Simulation summary

Compound & Space group & System & Functional & Result \\
\hline
RhGe2 & Fm-3m & - & PET-MAD-S 1.6 (machine-learned potential) & Voigt–Reuss–Hill shear modulus 12.50 GPa; Hill-averaged Young's modulus 36.28 GPa; c$_{11}$ 135.1 GPa; c$_{12}$ 118.6 GPa; c$_{44}$ 16.48 GPa; Poisson's ratio ν$_H$ in the Hill approximation 0.451 \\
Nb3Ru2Mo2 & R-3m & - & PET-OMat-S (machine-learned potential) & Voigt–Reuss–Hill shear modulus 80.28 GPa; Hill-averaged Young's modulus 214.6 GPa; c$_{11}$ 323.2 GPa; c$_{12}$ 163.5 GPa; c$_{13}$ 169.5 GPa; c$_{33}$ 319.0 GPa \\
tetragonal Zn$_2$CdMg$_2$Se$_5$ & I$\bar{4}$m2, No. 119 & - & PET-OMat-S (machine-learned potential) & Voigt–Reuss–Hill shear modulus 19.14 GPa; Hill-averaged Young's modulus 50.69 GPa; c$_{11}$ 79.50 GPa; c$_{12}$ 24.04 GPa; c$_{13}$ 40.06 GPa; c$_{33}$ 65.68 GPa \\
NpSbTe & P4/nmm & - & PET-OMat-S (machine-learned potential) & Voigt–Reuss–Hill shear modulus 34.37 GPa; Hill-averaged Young's modulus 85.86 GPa; c$_{11}$ 98.08 GPa; c$_{12}$ 61.17 GPa; c$_{13}$ 28.28 GPa; c$_{33}$ 89.45 GPa \\
cubic IrGe & F$\bar{4}$3m, No. 216 & - & MACE-MPA-0 (machine-learned potential) & Voigt–Reuss–Hill shear modulus 14.79 GPa; Hill-averaged Young's modulus 42.88 GPa; relative energy vs. the Pnma polymorph 459.4 meV per atom; Poisson's ratio ν$_H$ in the Hill approximation 0.449; polycrystalline longitudinal sound velocity 3.905 km s⁻¹; v$_t$ (polycrystal) 1.185 km s⁻¹ \\
hexagonal TiBiO$_3$ & P6$_3$/mmc, No. 194 & - & SevenNet-0 (machine-learned potential) & Voigt–Reuss–Hill shear modulus 28.10 GPa; Hill-averaged Young's modulus 79.20 GPa; c$_{11}$ 173.3 GPa; c$_{12}$ 149.8 GPa; c$_{13}$ 118.5 GPa; c$_{33}$ 189.0 GPa \\
rhombohedral Ga$_5$NP$_2$As$_2$ & R3m, No. 160 & - & PET-OMAD-S (machine-learned potential) & Voigt–Reuss–Hill shear modulus 39.95 GPa; Hill-averaged Young's modulus 102.8 GPa; c$_{11}$ 135.1 GPa; c$_{12}$ 59.49 GPa; c$_{13}$ 41.62 GPa; c$_{33}$ 167.2 GPa \\
PtAuAg2 & R-3m & - & PET-MAD-S 1.6 (machine-learned potential) & Voigt–Reuss–Hill shear modulus 36.28 GPa; Hill-averaged Young's modulus 99.82 GPa; c$_{11}$ 219.7 GPa; c$_{12}$ 112.2 GPa; c$_{13}$ 89.57 GPa; c$_{33}$ 190.1 GPa \\
hexagonal La$_3$Sb$_2$Te & P6$_3$/mmc, No. 194 & - & PET-MAD-S 1.6 (machine-learned potential) & Voigt–Reuss–Hill shear modulus 26.64 GPa; Hill-averaged Young's modulus 68.03 GPa; c$_{11}$ 77.44 GPa; c$_{12}$ 33.08 GPa; c$_{13}$ 38.85 GPa; c$_{33}$ 82.27 GPa \\
BaCaIr3Rh & R-3m & - & PET-MAD-S 1.6 (machine-learned potential) & Voigt–Reuss–Hill shear modulus 41.60 GPa; Hill-averaged Young's modulus 113.1 GPa; c$_{11}$ 194.4 GPa; c$_{12}$ 126.3 GPa; c$_{13}$ 89.63 GPa; c$_{33}$ 206.0 GPa \\
orthorhombic IrRhMo$_4$WTa & Pmm2, No. 25 & - & MACE-MPA-0 (machine-learned potential) & Voigt–Reuss–Hill shear modulus 83.45 GPa; Hill-averaged Young's modulus 228.1 GPa; Poisson's ratio ν$_H$ in the Hill approximation 0.367; polycrystalline longitudinal sound velocity 5.349 km s⁻¹; v$_t$ (polycrystal) 2.454 km s⁻¹; Debye temperature derived from elastic moduli 329.2 K \\
CdZn2HgTe4 & I-4 & - & PET-MAD-S 1.6 (machine-learned potential) & Voigt–Reuss–Hill shear modulus 17.71 GPa; Hill-averaged Young's modulus 46.68 GPa; c$_{11}$ 58.27 GPa; c$_{12}$ 35.80 GPa; c$_{13}$ 35.19 GPa; c$_{33}$ 55.80 GPa \\
monoclinic AlGa$_2$In$_2$Sb$_5$ & C2, No. 5 & - & PET-OMat-S+D3(BJ) (machine-learned potential) & Voigt–Reuss–Hill shear modulus 22.88 GPa; Hill-averaged Young's modulus 58.91 GPa; frequency of the highest optical mode at Γ in the computed cell 313.9 cm^-1; configurational energy (I$\bar{4}$m2 ordering taken as zero) -1.598 meV per atom; Poisson's ratio ν$_H$ in the Hill approximation 0.287; Vickers hardness predicted by an empirical model 3.455 GPa \\
cubic TaSr$_6$Se$_8$ & Fm$\bar{3}$m, No. 225 & - & SevenNet-0 (machine-learned potential) & Voigt–Reuss–Hill shear modulus 16.51 GPa; Hill-averaged Young's modulus 42.32 GPa; c$_{11}$ 67.22 GPa; c$_{12}$ 14.90 GPa; c$_{44}$ 12.02 GPa; Poisson's ratio ν$_H$ in the Hill approximation 0.282 \\
PbMgSe2 & P4/mmm & - & PET-OMat-S (machine-learned potential) & Voigt–Reuss–Hill shear modulus 29.64 GPa; Hill-averaged Young's modulus 75.09 GPa; c$_{11}$ 90.30 GPa; c$_{12}$ 50.87 GPa; c$_{13}$ 19.55 GPa; c$_{33}$ 122.3 GPa \\
trigonal ZnCr$_8$Nb$_3$ & P3m1, No. 156 & - & PET-OMat-S (machine-learned potential) & Voigt–Reuss–Hill shear modulus 67.02 GPa; Hill-averaged Young's modulus 180.7 GPa; c$_{11}$ 299.6 GPa; c$_{12}$ 148.2 GPa; c$_{13}$ 149.2 GPa; c$_{33}$ 296.7 GPa \\
V3O & I-42m & - & PET-OMAD-S (machine-learned potential) & Voigt–Reuss–Hill shear modulus 37.88 GPa; Hill-averaged Young's modulus 105.4 GPa; c$_{11}$ 204.5 GPa; c$_{12}$ 106.8 GPa; c$_{13}$ 146.3 GPa; c$_{33}$ 318.5 GPa \\
RbMgIrCl6 & P312 & - & DFT (PBEsol) & Voigt–Reuss–Hill shear modulus 9.05 GPa; Hill-averaged Young's modulus 23.63 GPa; c$_{11}$ 41.16 GPa; c$_{12}$ 16.38 GPa; c$_{13}$ 12.79 GPa \\
orthorhombic NaYBaTe$_3$ & Cmcm, No. 63 & keeping the BaYAgTe$_3$ lattice & DFT (PBEsol) & Voigt–Reuss–Hill shear modulus 21.56 GPa; Hill-averaged Young's modulus 55.40 GPa; Poisson's ratio ν$_H$ in the Hill approximation 0.284; polycrystalline longitudinal sound velocity 3.558 km s⁻¹; v$_t$ (polycrystal) 1.953 km s⁻¹ \\
Rb2CaSe2O8 & R-3m & - & SevenNet-l3i5 (machine-learned potential) & Voigt–Reuss–Hill shear modulus 16.72 GPa; Hill-averaged Young's modulus 43.45 GPa; c$_{11}$ 61.94 GPa; c$_{12}$ 31.46 GPa; c$_{13}$ 18.84 GPa; c$_{33}$ 63.11 GPa \\
tetragonal Ni$_2$RuMgC & P4/mmm, No. 123 & - & MACE-MPA-0 (machine-learned potential) & Voigt–Reuss–Hill shear modulus 70.09 GPa; Hill-averaged Young's modulus 185.4 GPa; c$_{11}$ 276.4 GPa; c$_{12}$ 102.3 GPa; c$_{13}$ 113.5 GPa; c$_{33}$ 370.9 GPa \\
LuCuO3 & Pm-3m & - & SevenNet-0 (machine-learned potential) & Voigt–Reuss–Hill shear modulus 84.23 GPa; Hill-averaged Young's modulus 220.3 GPa; c$_{11}$ 354.1 GPa; c$_{12}$ 109.3 GPa; c$_{44}$ 65.34 GPa; Poisson's ratio ν$_H$ in the Hill approximation 0.308 \\
Ti2Nb4Ni9 & C2/m & - & MACE-MPA-0 (machine-learned potential) & Voigt–Reuss–Hill shear modulus 57.80 GPa; Hill-averaged Young's modulus 155.6 GPa; configurational energy (Cm ordering taken as zero) 3.674 meV per atom; Poisson's ratio ν$_H$ in the Hill approximation 0.346; polycrystalline longitudinal sound velocity 5.477 km s⁻¹; v$_t$ (polycrystal) 2.659 km s⁻¹ \\
Sc2CuAgO4 & P-6m2 & - & MACE-MPA-0 (machine-learned potential) & Voigt–Reuss–Hill shear modulus 36.45 GPa; Hill-averaged Young's modulus 99.58 GPa; c$_{11}$ 192.6 GPa; c$_{12}$ 65.19 GPa; c$_{13}$ 80.14 GPa; c$_{33}$ 311.1 GPa \\
orthorhombic Ga$_2$STe$_2$ & Imm2, No. 44 & - & PET-OMat-S (machine-learned potential) & Voigt–Reuss–Hill shear modulus 15.47 GPa; Hill-averaged Young's modulus 37.21 GPa; Poisson's ratio ν$_H$ in the Hill approximation 0.203; polycrystalline longitudinal sound velocity 2.972 km s⁻¹; v$_t$ (polycrystal) 1.815 km s⁻¹; Debye temperature derived from elastic moduli 191.7 K \\
monoclinic Ir$_5$Ge & C2/m, No. 12 & - & PET-MAD-S 1.6 (machine-learned potential) & Voigt–Reuss–Hill shear modulus 121.7 GPa; Hill-averaged Young's modulus 316.5 GPa; Poisson's ratio ν$_H$ in the Hill approximation 0.300; polycrystalline longitudinal sound velocity 4.611 km s⁻¹; v$_t$ (polycrystal) 2.463 km s⁻¹; Debye temperature derived from elastic moduli 337.8 K \\
tetragonal Tl$_2$PdF$_5$ & P4/mmm, No. 123 & - & SevenNet-l3i5 (machine-learned potential) & Voigt–Reuss–Hill shear modulus 9.58 GPa; Hill-averaged Young's modulus 25.01 GPa; c$_{11}$ 29.82 GPa; c$_{12}$ 6.96 GPa; c$_{13}$ 14.18 GPa; c$_{33}$ 92.42 GPa \\
tetragonal MnTl$_2$SiTe$_4$ & I$\bar{4}$2m, No. 121 & - & SevenNet-l3i5 (machine-learned potential) & Voigt–Reuss–Hill shear modulus 8.13 GPa; Hill-averaged Young's modulus 21.56 GPa; frequency of the highest optical mode at Γ in the computed cell 336.6 cm^-1; Poisson's ratio ν$_H$ in the Hill approximation 0.326; polycrystalline longitudinal sound velocity 2.217 km s⁻¹; v$_t$ (polycrystal) 1.127 km s⁻¹ \\
orthorhombic Li$_4$Y$_3$Ge$_4$ & Immm, No. 71 & - & PET-OMat-S (machine-learned potential) & Voigt–Reuss–Hill shear modulus 47.28 GPa; Hill-averaged Young's modulus 112.5 GPa; Poisson's ratio ν$_H$ in the Hill approximation 0.189; polycrystalline longitudinal sound velocity 5.133 km s⁻¹; v$_t$ (polycrystal) 3.178 km s⁻¹; Debye temperature derived from elastic moduli 391.9 K \\
rhombohedral CuPtCo$_3$ & R3m, No. 160 & - & SevenNet-0 (machine-learned potential) & Voigt–Reuss–Hill shear modulus 55.68 GPa; Hill-averaged Young's modulus 152.9 GPa; c$_{11}$ 336.6 GPa; c$_{12}$ 189.6 GPa; c$_{13}$ 109.8 GPa; c$_{33}$ 324.8 GPa \\
Y3Pt2Au3 & P-62m & - & SevenNet-0 (machine-learned potential) & Voigt–Reuss–Hill shear modulus 21.22 GPa; Hill-averaged Young's modulus 59.09 GPa; c$_{11}$ 113.3 GPa; c$_{12}$ 83.19 GPa; c$_{13}$ 76.32 GPa; c$_{33}$ 124.1 GPa \\
trigonal Cu$_3$Al$_3$SeS$_5$ & P31m, No. 157 & - & PET-OMat-S (machine-learned potential) & Voigt–Reuss–Hill shear modulus 30.00 GPa; Hill-averaged Young's modulus 80.63 GPa; c$_{11}$ 121.1 GPa; c$_{12}$ 68.66 GPa; c$_{13}$ 57.92 GPa; c$_{33}$ 167.3 GPa \\